Calculated properties

| Formula | Space group | Case | Theory | Remark | Result |
|---|---|---|---|---|---|
| AsBiCa2Mg | Cmc21 | - | DFT-LDA | doubtful: it includes the strain energy of another functional's geometry | enthalpy of formation -1.0 eV per atom |
| MgCd4S3Te2 | I-4m2 | (100) surface, 4.3 Å film | GGA-PBEsol | - | ionization energy 5.5 eV |
| Hf3Li4Pb4Rh4Ti | P-43m | - | LAK | - | E_onset (α = 10 μm⁻¹) 1.585 eV; optical reflectivity at a wavelength of 589 nm 53.88 %; 589 nm refractive index 5.496; imaginary part of the refractive index at 589 nm 2.338; 193 nm refractive index 1.051; imaginary part of the refractive index at 193 nm 2.367 |
| SeSn(110) | I4/m | film 12.1 angstroms in thickness | DFT-LDA | doubtful: it includes the strain energy of another functional's geometry | specific surface energy 0.2 J/m² |
| In9Ga3SbSe11 | P3 | far pair | MACE-MPA-0+D3(BJ) (machine-learned potential) | - | pair interaction energy E_int (negative values indicate attraction) -0.057 eV |
| Sc5NO5 | C2/m | - | HISS | - | theoretical band gap 0.0 eV |
| Fe3NiPt2(100) | C2/m | film 12.8 angstroms in thickness | r2SCAN+rVV10 | - | DOS near EF (about ±0.2 eV) 0.651 states/eV per atom; spin polarisation of the electronic states near the Fermi level -54.86 %; maximum spin magnetic moment on a single atom 3.272 μ_B |
| CsRbSe4Y2(11-20) | P-6m2 | film 10.4 angstroms in thickness | GGA-PBEsol | - | ionization energy 4.1 eV |
| KTlSe2 | I4/mcm | neutral K vacancy, 32-atom cell, from the pure elements | HSE | doubtful: it includes the strain energy of another functional's geometry | E_form 3.5 eV |
| Ag2CaSe4Si(100) | I222 | film 14.1 angstroms in thickness | r²SCAN | doubtful: the cells may differ in a second way, such as a distortion that only some of them made, so their differences needn't come from the stated change | specific surface energy 0.3 J/m² |
| RbKPb2I6 | R3 | neutral K interstitial, 30-atom cell, from the pure elements | HSE | doubtful: it includes the strain energy of another functional's geometry | E_form -0.5 eV |
| Nb4ZnSi | P4/mcc | - | PET-OMAD-S (machine-learned potential) | - | lowest zone-center optical phonon frequency (negative if imaginary) 108.0 cm-1 |
| Mn3Cu3Se8 | R-3m | Fe substituting for Cu (4-fold site), 1 in 6 | HISS | - | total spin moment per cell 19 μ_B; maximum spin magnetic moment on a single atom 3.919 μ_B |
| AlCuSSe | Cc | - | PBEsol0 | - | theoretical largest Eg near the Fermi energy 3.240 eV; theoretical ε(lowest unoccupied) − ε(highest occupied) 3.240 eV |
| Fe4Ni5 | I4/mmm | - | EAM (force field) | - | polycrystalline shear modulus in the Voigt-Reuss-Hill approximation 138.8 GPa; Hill Young's modulus EH 356.6 GPa; single-crystal elastic constant C11 538.2 GPa; single-crystal elastic constant C12 64.97 GPa; single-crystal elastic constant C13 222.7 GPa; single-crystal elastic constant C33 387.3 GPa |
| AcBLi2S4(100) | I-42m | film 6.3 angstroms in thickness | r2SCAN+D3(BJ)-ATM | - | ionization energy 6.2 eV |
| RhGa4Al | I4/mcm | - | PBEsol+SOC | - | DOS near EF (about ±0.4 eV) 0.357 states/eV per atom |
| MnFe3PtNi3 | Imm2 | - | HISS | - | theoretical band gap 0.0 eV |
| AgS4Zr2 | I41/amd | Ta at the Zr position, 1 out of 8 | r²SCAN | - | DOS near EF (about ±0.4 eV) 0.346 states/eV per atom |
| Pt7Sn3(100) | C2/m | film 22.8 angstroms in thickness | r²SCAN | - | theoretical band gap 0.0 eV |
| MnSe3V | Pm | neutral Se vacancy (next to 3 V), 30-atom cell, chemical potentials of the pure elements | r2SCAN+rVV10 | - | E_form 2.2 eV |
| ZrTiNbSb | I4/mmm | - | PET-OMat-S (machine-learned potential) | - | enthalpy of formation -0.3 eV per atom |
| MoNb8V2 | - | (100)-oriented film, approximately 8 Å thick, indexed in the ordered unit cell, with W on the outermost V sites | HSE | doubtful | DOS near EF (about ±0.2 eV) 0.729 states/eV per atom |
| MgTe4Y2(010) | C2/m | film 4.3 angstroms in thickness | HSE | - | mean nearest-neighbour distance 2.874 Å; z_max − z_min of the slab's atomic positions 3.047 Å; minimum atomic pair distance r_min 2.842 Å |
| Al2GaN3 | - | (010)-oriented film, thickness ≈ 14 Å, indexed as {110} in the underlying cubic cell | AM05 | - | E_vac − E_CBM 3.1 eV |
| Co3Fe2Mn(010) | Cmmm | film 8.0 angstroms in thickness | HSE | - | work function φ 4.4 eV |
| N4OTi8 | P-4m2 | - | PBEsol+DMFT | - | largest screened d-shell local moment in the paramagnetic phase 0.150 μ_B; highest instantaneous on-site magnetic moment of the d electrons 1.588 μ_B |
| AlMoRh2(110) | P4/mmm | film 4.0 angstroms in thickness | HSE | - | work function φ 4.7 eV |
| Co5Cu2(11-20) | R-3m | film 3.7 angstroms in thickness | GGA-PBEsol | - | magnetic moment 1.3 Bohr magnetons per atom |
| LaZr2NiN4 | Cmcm | - | r²SCAN | - | length of lattice vector a 3.285 Å; lattice parameter b 11.10 Å; lattice constant c 11.15 Å |
| BaO6RhSb | P312 | - | GGA-PBEsol | - | bulk elastic modulus 93 GPa |
| Pd3Sb2 | Ibam | neutral Sb vacancy, palladium-rich, 30 atoms/cell | PET-OMat-S (machine-learned potential) | - | E_form 0.9 eV |